Calculated properties

compound	symmetry	theory	calculated band gap [eV]
NiSO	P4/nmm	HSE06	0.00